Calculated properties

## oxygen-doped wurtzite AlN (12.5% of the anion sites) with 4.17% compensating cation vacancies, fully relaxed Al46N42O6 supercell
r2SCAN+rVV10 results
cell volume normalized per cation site: 20.66 Å3
axial ratio: 1.596
internal parameter u averaged over the cell: 0.3834

## polar orthorhombic (Pca21) Hf0.5Zr0.5O2 with La on 6.25% of the cation sites and compensating vacancies on 1.56% of the O sites, (111) film at -1% biaxial strain, one quasi-random Hf15Zr15La2O63 cell
r2SCAN+rVV10 results
cell volume normalized per cation site: 33.82 Å3
average anion off-centering along the polar direction, relative to the fluorite sites: 0.282 Å
in-plane film stress, averaged over the two in-plane directions (tensile > 0): -3.5 GPa